We ran r2SCAN on a neutral Se vacancy (next to 1 Sn and 2 Ti) in a sheet of TiSn2Pt2Se10 (30-atom cell, from the pure elements) and found that its energy of formation is 1.81 eV.
We ran r²SCAN+rVV10+SOC on a (1 0 1) slab of LuPb2 [I4/mmm, tetragonal] (10.9 Å thick film) and found that its WF is 3.84 eV.
When a V_P× center (site 1 of 4) in Ga4BNP4 [Cm, monoclinic] (30-site supercell) is calculated with WC, the computed energy gap between occupied and unoccupied states is 0.000 eV.
We ran PBEsol on a Sb_Si center in Y3Ag3Si2Ge [P31m, trigonal] (substituted fraction x = 1/6) and found that its DOS near E_F (about ±0.4 eV) is 0.227 states/eV per atom.
We ran r2SCAN on RbSeS2 [P1, triclinic] (remark: doubtful: it relaxed to a cell whose proportions differ from the given one's by over 8%) and found that its computed E_g is 1.38 eV.
We ran MACE-MPA-0 (machine-learned potential) on Ru4FeGa5 [P4/mmm, tetragonal] and found that its mean atomic volume is 13.9 A^3/atom.
We ran PBEsol on a neutral Ba vacancy in BaCa3Pd [Pm-3m] (40-atom cell) and found that its DOS near E_F (about ±0.4 eV) is 0.897 states/eV per atom.
When a neutral Pd vacancy in Rh3Pd [I4/mmm] (32-atom cell) is calculated with PBEsol, the DOS near E_F (about ±0.4 eV) is 1.476 states/eV per atom.